Relaxed structures from a DFT study of Sn on In's site at the P core of the 90° Shockley partial in InP (F-43m)

They can include metastable forms and reference structures, such as a clean host or a free molecule. Learned potentials proposed many of the starting structures, and made any amorphous part.

The defect in the dipole's cell (In287P288Sn, charge +1), relaxed in r2SCAN:
576
Lattice="20.4103 -20.5032 0.021 22.9027 20.5032 -0.0398 0 0 16.707" pbc="T T T"
P 16.286 -14.085 0.017
P 11.422 -10.674 0.015
P 21.137 -7.262 0.002
P 28.3 -7.268 0.002
In 8.951 -6.365 0.015
In 23.547 -6.399 0
In 30.699 -6.438 0.024
P 30.777 -3.869 0.011
P 37.695 -3.932 0.003
P 8.853 -3.812 0.014
P 23.694 -3.837 -0.004
In 3.966 -2.978 0.006
In 18.931 -2.985 -0.004
P 19.366 -0.452 -0.009
In 1.111 0.426 0.002
In 8.185 0.405 0.034
P 36.866 2.949 -0.015
P 22.075 2.99 -0.012
In 17.377 3.9 -0.006
In 24.489 3.867 -0.014
P 17.441 6.444 0.004
P 24.598 6.421 -0.007
P 31.876 6.367 0.035
In 19.831 7.281 -0.005
In 27.014 7.271 0
In 34.29 7.254 0.023
P 12.647 9.789 -0.014
P 19.841 9.833 0.004
P 27.052 9.83 -0.006
In 15.04 10.622 0.032
In 22.235 10.694 -0.01
In 29.467 10.691 0.008
P 22.183 13.252 -0.015
P 29.44 13.25 -0.015
In 17.391 14.019 -0.002
In 24.588 14.105 -0.021
In 19.641 17.489 -0.031
P 3.533 -0.441 0.065
In 31.866 3.799 0.127
P 15.005 13.174 0.089
In 14.546 0.593 0.194
In 33.179 -3.1 0.292
P 33.929 -0.62 0.908
In 12.056 0.595 1.462
P 36.003 -0.619 1.741
P 12.755 -3.719 1.927
In 12.674 -6.295 2.029
P 30.048 -0.501 2.007
In 25.387 0.446 1.991
In 40.851 0.446 2.043
P 11.425 3.037 2.012
In 6.756 3.894 2.031
In 13.787 3.94 2.046
In 9.065 7.278 2.029
In 23.227 17.51 2.049
P 22.84 20.057 2.045
P 17.61 -17.509 2.087
In 20.033 -16.648 2.092
P 19.913 -14.095 2.094
P 27.081 -14.062 2.066
In 15.037 -13.253 2.108
In 22.323 -13.241 2.091
P 15.039 -10.681 2.096
P 22.285 -10.685 2.088
P 29.447 -10.682 2.077
In 31.858 -9.904 2.088
In 10.215 -9.763 2.115
In 17.469 -9.818 2.097
In 24.686 -9.823 2.088
P 31.844 -7.363 2.094
P 17.519 -7.255 2.099
P 24.719 -7.267 2.086
P 10.234 -7.179 2.099
In 19.946 -6.402 2.093
In 27.118 -6.426 2.086
P 27.224 -3.865 2.076
P 5.223 -3.815 2.106
P 20.1 -3.843 2.096
In 36.515 -3.141 2.103
In 22.523 -2.967 2.08
In 29.619 -3.045 2.096
In 7.647 -2.914 2.14
In 15.282 -2.926 2.058
P 15.908 -0.441 2.116
P 22.949 -0.426 2.057
In 4.784 0.43 2.131
In 18.28 0.426 2.106
P 4.39 2.976 2.071
P 18.509 2.983 2.082
P 25.716 2.993 2.058
In 35.511 3.742 2.103
In 28.168 3.826 2.069
In 20.9 3.854 2.082
P 35.511 6.328 2.078
P 21.005 6.411 2.085
P 28.242 6.393 2.079
P 13.84 6.474 2.081
In 30.668 7.248 2.139
In 16.244 7.261 2.093
In 23.402 7.282 2.084
P 16.244 9.808 2.116
P 23.436 9.841 2.082
P 30.706 9.824 2.094
In 18.634 10.659 2.094
In 25.844 10.701 2.082
P 18.586 13.214 2.096
P 25.812 13.261 2.072
In 20.971 14.084 2.076
In 28.227 14.13 2.077
P 20.838 16.643 2.058
In 34.224 -6.544 2.224
P 7.237 -0.377 2.252
P 33.025 2.882 2.251
P 34.168 -4 2.412
In 32.345 0.409 2.658
P 12.321 -0.419 3.853
In 28.827 0.426 4.04
In 37.091 0.426 3.997
In 11.647 -2.883 4.087
P 26.445 -0.44 4.13
P 39.564 -0.438 4.057
P 14.924 2.972 4.119
P 36.848 2.972 4.143
P 7.873 3.103 4.142
In 39.289 3.847 4.133
In 10.265 3.936 4.111
P 10.255 6.479 4.119
P 24.437 16.649 4.142
In 19.639 17.523 4.135
P 21.22 -17.52 4.179
In 23.626 -16.661 4.182
P 16.279 -14.1 4.183
P 23.506 -14.108 4.179
In 25.902 -13.253 4.172
In 18.703 -13.241 4.18
P 11.422 -10.674 4.195
P 18.679 -10.685 4.178
P 25.852 -10.701 4.174
In 28.25 -9.876 4.169
In 13.836 -9.759 4.175
In 21.094 -9.829 4.176
P 21.14 -7.272 4.175
P 28.247 -7.333 4.175
P 13.863 -7.179 4.151
In 30.659 -6.599 4.188
In 16.314 -6.36 4.183
In 23.545 -6.403 4.172
In 9.032 -6.236 4.192
P 30.64 -4.072 4.167
P 37.703 -3.902 4.204
P 16.434 -3.799 4.189
P 23.686 -3.846 4.167
P 9.068 -3.632 4.198
In 3.939 -2.989 4.184
In 18.901 -2.963 4.178
In 26.089 -2.987 4.162
P 3.537 -0.447 4.174
P 19.365 -0.432 4.234
In 1.135 0.433 4.151
In 14.717 0.4 4.193
In 21.793 0.438 4.176
P 29.356 2.946 4.183
P 22.091 2.989 4.163
In 17.312 3.83 4.162
In 24.507 3.858 4.152
P 17.408 6.389 4.18
P 24.616 6.421 4.163
P 31.878 6.354 4.243
In 19.801 7.249 4.172
In 34.303 7.249 4.175
In 12.652 7.285 4.168
In 27.032 7.284 4.165
P 12.64 9.826 4.175
P 19.827 9.806 4.177
P 27.081 9.851 4.163
In 15.048 10.611 4.212
In 22.221 10.677 4.171
In 29.5 10.738 4.175
P 22.174 13.235 4.164
P 29.51 13.316 4.158
In 17.392 14.041 4.189
In 24.576 14.094 4.158
In 31.839 3.777 4.337
P 15.025 13.153 4.266
In 8.361 0.585 4.38
In 32.925 -3.13 4.492
P 32.252 -0.638 5.131
In 10.847 0.586 5.652
P 30.174 -0.633 5.95
P 36.12 -0.499 6.139
In 40.822 0.433 6.147
In 29.581 -3.129 6.239
In 25.358 0.461 6.247
P 11.431 3.036 6.175
In 20.892 3.84 6.248
In 13.822 3.855 6.222
In 28.124 3.858 6.243
P 13.834 6.412 6.238
In 9.066 7.273 6.22
P 25.803 13.243 6.243
In 20.971 14.092 6.249
In 28.217 14.107 6.24
P 20.834 16.653 6.226
In 23.223 17.522 6.227
P 22.848 20.073 6.193
P 17.594 -17.517 6.263
In 20.017 -16.659 6.267
P 19.902 -14.103 6.27
P 27.081 -14.068 6.274
In 22.314 -13.25 6.268
In 15.074 -13.212 6.268
P 15.055 -10.65 6.256
P 22.277 -10.692 6.267
P 29.448 -10.682 6.261
In 31.852 -9.882 6.289
In 10.215 -9.758 6.281
In 17.484 -9.808 6.264
In 24.677 -9.831 6.259
P 17.532 -7.252 6.256
P 24.706 -7.276 6.263
P 31.843 -7.339 6.3
P 10.233 -7.176 6.279
In 27.108 -6.453 6.265
In 19.956 -6.401 6.261
In 12.673 -6.295 6.264
P 27.189 -3.898 6.262
P 5.202 -3.844 6.262
P 20.107 -3.847 6.255
P 12.744 -3.714 6.269
In 36.506 -3.051 6.276
In 22.528 -2.976 6.258
In 7.615 -2.922 6.264
In 15.251 -2.91 6.3
P 6.991 -0.435 6.314
P 22.955 -0.437 6.262
In 4.624 0.423 6.297
In 18.122 0.432 6.307
P 4.376 2.981 6.257
P 18.487 2.978 6.254
P 25.69 3.005 6.253
In 35.633 3.849 6.281
In 6.754 3.885 6.257
P 21 6.401 6.258
P 28.232 6.417 6.261
P 35.559 6.407 6.255
In 16.228 7.243 6.27
In 23.401 7.268 6.25
In 30.657 7.274 6.305
P 16.24 9.794 6.297
P 23.434 9.828 6.255
P 30.702 9.844 6.269
In 18.632 10.646 6.265
In 25.843 10.684 6.251
P 18.592 13.2 6.266
In 34.234 -6.534 6.369
P 15.662 -0.375 6.416
P 33.218 2.941 6.428
P 34.19 -3.987 6.488
In 33.841 0.465 6.823
P 10.574 -0.437 8.028
In 29.125 0.434 8.19
In 37.363 0.404 8.169
In 25.895 -13.203 8.346
P 25.871 -10.654 8.349
In 13.845 -9.792 8.35
In 28.276 -9.823 8.346
P 13.896 -7.226 8.328
In 16.338 -6.391 8.349
P 16.486 -3.84 8.345
P 23.695 -3.837 8.349
In 26.1 -2.962 8.343
In 11.272 -2.903 8.26
P 19.366 -0.451 8.345
P 39.745 -0.453 8.279
P 26.643 -0.433 8.26
In 21.768 0.442 8.329
P 7.931 2.98 8.322
P 22.074 2.99 8.343
P 29.389 2.976 8.309
P 15.003 3.105 8.334
In 10.292 3.891 8.274
In 17.378 3.899 8.348
In 24.488 3.867 8.34
In 39.29 3.861 8.323
P 10.253 6.439 8.301
P 24.599 6.421 8.347
In 12.655 7.245 8.326
In 19.831 7.281 8.348
In 34.3 7.263 8.337
P 12.647 9.789 8.34
P 27.054 9.829 8.347
In 22.236 10.694 8.343
P 22.183 13.252 8.338
P 29.441 13.25 8.338
In 17.39 14.023 8.35
In 24.588 14.105 8.331
P 24.455 16.662 8.314
In 19.639 17.491 8.322
P 21.21 -17.522 8.358
In 23.613 -16.659 8.362
P 16.282 -14.087 8.358
P 23.51 -14.1 8.356
In 18.706 -13.232 8.359
P 11.419 -10.663 8.375
P 18.677 -10.674 8.357
In 21.094 -9.821 8.355
P 21.138 -7.262 8.355
P 28.301 -7.267 8.355
In 8.952 -6.366 8.371
In 23.547 -6.399 8.353
In 30.7 -6.436 8.377
P 30.78 -3.866 8.363
P 37.692 -3.928 8.353
P 8.854 -3.812 8.369
In 3.965 -2.978 8.359
In 18.931 -2.984 8.35
P 3.531 -0.441 8.419
In 1.108 0.426 8.355
In 8.185 0.405 8.387
P 36.875 2.938 8.357
P 17.442 6.443 8.357
P 31.882 6.364 8.389
In 27.015 7.269 8.351
P 19.842 9.833 8.356
In 15.04 10.622 8.385
In 29.47 10.691 8.359
P 15.005 13.174 8.442
In 14.546 0.593 8.548
In 31.855 3.788 8.452
In 33.181 -3.092 8.643
P 33.933 -0.614 9.258
In 12.056 0.595 9.815
P 36.006 -0.626 10.096
P 12.755 -3.719 10.282
In 25.387 0.446 10.343
P 17.61 -17.508 10.445
In 20.033 -16.647 10.449
P 19.913 -14.095 10.443
P 27.081 -14.062 10.419
In 15.037 -13.253 10.441
In 22.324 -13.241 10.443
P 15.039 -10.681 10.444
P 22.285 -10.685 10.441
P 29.447 -10.682 10.43
In 31.857 -9.904 10.441
In 17.469 -9.818 10.446
In 24.686 -9.823 10.442
P 31.843 -7.362 10.447
P 24.719 -7.267 10.44
In 19.946 -6.402 10.445
In 27.119 -6.425 10.439
In 12.675 -6.295 10.383
P 27.225 -3.865 10.43
P 20.1 -3.843 10.45
In 22.524 -2.967 10.433
In 29.619 -3.044 10.447
In 15.282 -2.927 10.412
P 30.048 -0.499 10.36
P 22.949 -0.426 10.411
In 40.849 0.446 10.39
P 4.39 2.976 10.422
P 11.425 3.037 10.365
P 18.509 2.983 10.436
P 25.712 2.993 10.416
In 35.512 3.738 10.418
In 28.162 3.827 10.424
In 6.755 3.895 10.383
In 13.787 3.94 10.399
In 20.899 3.855 10.436
P 35.511 6.325 10.414
P 21.005 6.412 10.439
P 28.241 6.394 10.435
P 13.84 6.474 10.434
In 9.065 7.278 10.382
In 16.245 7.26 10.446
In 23.402 7.282 10.437
P 23.436 9.841 10.435
P 30.705 9.827 10.449
In 18.634 10.659 10.446
In 25.845 10.701 10.433
P 18.585 13.213 10.446
P 25.812 13.261 10.424
In 20.971 14.085 10.429
In 28.227 14.13 10.429
P 20.837 16.643 10.411
In 23.226 17.51 10.402
P 22.839 20.058 10.4
In 10.216 -9.763 10.469
P 17.519 -7.255 10.452
P 10.234 -7.179 10.458
P 5.223 -3.815 10.459
In 36.513 -3.148 10.456
In 7.647 -2.914 10.494
P 15.908 -0.441 10.47
In 4.784 0.43 10.483
In 18.28 0.426 10.46
In 30.666 7.252 10.473
P 16.245 9.807 10.469
In 34.223 -6.545 10.576
P 7.237 -0.377 10.605
P 33.026 2.88 10.591
P 34.165 -4.001 10.764
In 32.347 0.409 11.003
P 12.321 -0.419 12.207
In 37.078 0.405 12.347
In 11.646 -2.883 12.441
P 39.56 -0.432 12.409
In 28.828 0.424 12.393
P 21.227 -17.52 12.532
In 23.632 -16.66 12.535
P 16.283 -14.096 12.524
P 23.506 -14.107 12.532
In 25.903 -13.252 12.525
In 18.714 -13.238 12.53
P 18.678 -10.684 12.53
P 25.853 -10.7 12.528
In 28.251 -9.875 12.522
In 13.838 -9.764 12.522
In 21.095 -9.828 12.529
P 21.14 -7.271 12.528
P 28.248 -7.331 12.528
P 13.862 -7.184 12.505
In 30.659 -6.596 12.541
In 16.314 -6.363 12.536
In 23.545 -6.403 12.525
In 9.031 -6.235 12.547
P 30.641 -4.068 12.521
P 16.433 -3.802 12.543
P 23.686 -3.846 12.52
In 3.94 -2.99 12.537
In 18.9 -2.964 12.531
In 26.089 -2.987 12.516
P 3.539 -0.447 12.527
P 26.446 -0.438 12.483
In 1.138 0.433 12.502
In 14.717 0.4 12.546
In 21.793 0.437 12.53
P 29.361 2.948 12.54
P 14.924 2.972 12.473
P 22.09 2.989 12.518
P 36.838 2.987 12.515
P 7.874 3.103 12.494
In 17.311 3.83 12.516
In 10.266 3.937 12.464
In 24.504 3.859 12.508
In 39.32 3.859 12.497
P 17.408 6.389 12.533
P 24.615 6.421 12.518
P 10.255 6.479 12.472
In 19.801 7.249 12.526
In 34.295 7.237 12.489
In 12.653 7.285 12.522
In 27.029 7.286 12.517
P 12.64 9.826 12.528
P 19.827 9.806 12.53
P 27.079 9.853 12.517
In 22.221 10.677 12.524
In 29.497 10.74 12.526
P 22.174 13.236 12.517
P 29.509 13.318 12.512
In 17.394 14.035 12.541
In 24.576 14.094 12.51
P 24.438 16.649 12.494
In 19.638 17.523 12.487
P 11.426 -10.687 12.555
P 37.705 -3.908 12.555
P 9.067 -3.631 12.552
P 19.365 -0.434 12.588
In 31.836 3.8 12.646
P 31.871 6.366 12.595
In 15.049 10.609 12.565
P 15.025 13.152 12.618
In 8.361 0.586 12.733
In 32.926 -3.13 12.844
P 32.246 -0.63 13.486
In 10.846 0.587 14.005
P 30.17 -0.632 14.307
P 36.119 -0.519 14.487
In 40.827 0.426 14.498
P 11.43 3.036 14.528
P 22.852 20.072 14.545
P 17.61 -17.521 14.617
In 20.035 -16.658 14.62
P 19.904 -14.103 14.623
P 27.081 -14.068 14.627
In 15.11 -13.223 14.622
In 22.318 -13.249 14.622
P 15.046 -10.664 14.61
P 22.277 -10.692 14.621
P 29.448 -10.682 14.614
In 31.852 -9.883 14.642
In 10.213 -9.763 14.634
In 17.481 -9.816 14.617
In 24.678 -9.83 14.613
P 17.528 -7.259 14.61
P 24.705 -7.276 14.617
P 10.233 -7.181 14.632
In 27.107 -6.453 14.619
In 19.953 -6.405 14.615
In 12.673 -6.298 14.617
P 27.188 -3.898 14.615
P 5.202 -3.844 14.616
P 20.105 -3.85 14.608
P 12.743 -3.717 14.623
In 29.58 -3.13 14.594
In 36.509 -3.076 14.63
In 22.528 -2.977 14.611
In 7.615 -2.921 14.618
P 22.955 -0.438 14.616
In 25.358 0.461 14.6
P 4.38 2.981 14.611
P 18.486 2.977 14.608
P 25.694 3.005 14.607
In 20.89 3.84 14.602
Sn 35.637 3.839 14.636
In 6.757 3.885 14.61
In 13.821 3.855 14.575
In 28.127 3.86 14.598
P 13.834 6.413 14.592
P 21 6.401 14.611
P 28.229 6.418 14.615
P 35.562 6.385 14.61
In 16.228 7.243 14.623
In 9.066 7.273 14.574
In 23.4 7.268 14.604
P 23.433 9.828 14.609
P 30.698 9.847 14.623
In 18.633 10.645 14.619
In 25.841 10.685 14.605
P 18.593 13.199 14.621
P 25.802 13.244 14.597
In 20.972 14.092 14.602
In 28.216 14.107 14.594
P 20.834 16.655 14.578
In 23.225 17.52 14.58
P 31.842 -7.34 14.654
In 34.233 -6.539 14.722
In 15.25 -2.911 14.653
P 6.993 -0.434 14.668
In 4.625 0.424 14.65
In 18.122 0.432 14.661
In 30.649 7.28 14.66
P 16.24 9.794 14.651
P 34.187 -3.99 14.841
P 15.661 -0.376 14.77
P 33.248 2.936 14.77
In 33.848 0.428 15.184
P 10.575 -0.437 16.382
In 29.123 0.431 16.548
In 37.361 0.376 16.509
In 11.272 -2.903 16.613
P 26.642 -0.432 16.614
P 39.749 -0.45 16.632
In 10.293 3.891 16.628
P 21.217 -17.523 16.713
In 23.618 -16.658 16.716
P 23.51 -14.1 16.711
In 18.716 -13.23 16.716
In 25.896 -13.203 16.7
P 18.676 -10.674 16.712
P 25.871 -10.654 16.703
In 13.847 -9.796 16.709
In 21.094 -9.82 16.709
In 28.276 -9.824 16.7
P 13.895 -7.231 16.681
In 16.337 -6.394 16.704
P 16.486 -3.842 16.698
In 26.1 -2.962 16.697
In 21.768 0.442 16.682
P 7.931 2.98 16.676
P 29.405 2.974 16.655
P 15.002 3.106 16.688
In 39.32 3.87 16.668
P 10.253 6.439 16.654
In 12.655 7.245 16.679
P 24.455 16.662 16.668
